Computed values

Q: What does r2SCAN+rVV10 give for Br1 I2 La1 N1 Pu1 (space group No. 12)?
A: The minimum Pu–N interatomic distance is 2.26 Å, the minimum La–N interatomic distance is 2.49 Å, the minimum Pu–Br interatomic distance is 2.98 Å, the minimum Pu–I interatomic distance is 3.19 Å and the minimum La–I interatomic distance is 3.26 Å.

Q: What does r2SCAN meta-GGA give for Au3 Ge1 La2 Zn4 (space group No. 115)?
A: The minimum Au–Zn interatomic distance is 2.53 Å, the minimum Zn–Ge interatomic distance is 2.59 Å and the minimum La–Zn interatomic distance is 3.35 Å.

Task: estimate the r2SCAN+rVV10 result for Ba2OTe (space group Cmcm).
Answer: minimum Ba–O interatomic distance 2.56 Å and minimum Ba–Te interatomic distance 3.55 Å

Q: What does r2SCAN+rVV10 give for C6H22N4OS3Sn (space group No. 2)?
A: The minimum H–O interatomic distance is 0.97 Å, the minimum N–H interatomic distance is 1.02 Å, the minimum H–C interatomic distance is 1.09 Å, the minimum N–C interatomic distance is 1.46 Å, the minimum H–S interatomic distance is 2.22 Å and the minimum Sn–S interatomic distance is 2.34 Å.

Q: What does r2SCAN meta-GGA give for Pd12Ga3Sn (space group P4/mmm)?
A: The minimum Pd–Ga interatomic distance is 2.73 Å, the NN Pd–Pd separation is 2.73 Å and the minimum Pd–Sn interatomic distance is 2.78 Å.

Q: What does r2SCAN meta-GGA give for Heusler TiMnCo2 (space group No. 225)?
A: The minimum Mn–Co interatomic distance is 2.53 Å and the minimum Ti–Co interatomic distance is 2.53 Å.

Q: What does r2SCAN meta-GGA give for Ga16 Rh7 Ti6 (space group No. 225)?
A: The minimum Rh–Ga interatomic distance is 2.49 Å and the minimum Ti–Ga interatomic distance is 2.61 Å.

Q: What does r2SCAN meta-GGA give for Sc2ZrSnB (space group P4/mmm)?
A: The minimum Sc–B interatomic distance is 2.31 Å, the minimum Zr–B interatomic distance is 2.33 Å and the minimum Zr–Sn interatomic distance is 3.27 Å.

Q: What does r2SCAN meta-GGA give for hexagonal close-packed platinum?
A: The NN Pt–Pt separation is 2.73 Å.

Q: What does r2SCAN+U+rVV10 give for Cl6 Na2 Rb1 V1 (space group No. 146)?
A: The minimum V–Cl interatomic distance is 2.41 Å, the minimum Na–Cl interatomic distance is 2.69 Å and the minimum Rb–Cl interatomic distance is 3.08 Å.

Q: What does r2SCAN meta-GGA give for In2 Mg1 Pd5 (space group No. 139)?
A: The minimum Pd–In interatomic distance is 2.73 Å, the minimum Mg–Pd interatomic distance is 2.77 Å and the NN Pd–Pd separation is 2.77 Å.

Q: What does r2SCAN meta-GGA give for Na1 Pu1 S1 Se1 (space group No. 160)?
A: The minimum Pu–S interatomic distance is 2.82 Å, the minimum Pu–Se interatomic distance is 2.93 Å and the minimum Na–S interatomic distance is 3.00 Å.

Q: What does r2SCAN meta-GGA give for Al3 Ir4 Ti1 (space group No. 139)?
A: The minimum Ir–Al interatomic distance is 2.60 Å and the minimum Ti–Ir interatomic distance is 2.65 Å.

Task: estimate the r2SCAN meta-GGA result for Fe4 V1 Y1 (space group No. 216).
Answer: NN Fe–Fe separation 2.49 Å, minimum V–Fe interatomic distance 2.94 Å and minimum Y–Fe interatomic distance 2.94 Å

Task: estimate the r2SCAN meta-GGA result for Au3 Cr1 (space group No. 194).
Answer: NN Au–Au separation 2.85 Å and minimum Cr–Au interatomic distance 2.88 Å

Task: estimate the r2SCAN meta-GGA result for Ag1 As1 Ce1 O1 (space group No. 129).
Answer: minimum Ce–O interatomic distance 2.35 Å and minimum Ag–As interatomic distance 2.71 Å